Calculated properties

Formula  Case  Method  Remark  Transition level above valence band of Ge (0/-1) [eV]
near-interface Ge dangling bond (back bonds: 2 Ge, 1 O) in Al2O3 on Ge(001)  0.8 Å into the Ge from interface 1, the upper (001) face of Ge against Al2O3  HISS  one site in one model; the same calculation in HSE06 failed its lab check on Si and SiC  0.31